Formula & Symmetry & Case & Functional & Remark & Change in the work of rigid separation from the pure host value, per phosphorus atom [eV] & Maximum traction under rigid separation (estimated at the r2SCAN peak-traction opening) [GPa] & Relative change in cohesive strength vs. the pure crystal (estimated at the r2SCAN peak-stress separation) [%] \\
\hline
cubic Cu (copper) & No. 225 & brittle cleavage along a (100) sheet of P solutes occupying Cu lattice sites, Γ_P = 3.92 nm⁻² (1 per 4 primitive 2D cells), cell charge q = 0, cleaved between atomic planes spaced by 1.79 Å & r2SCAN+rVV10 on r2SCAN geometries & not checked against measurements & -0.84 & 21.9 & -13.1 \\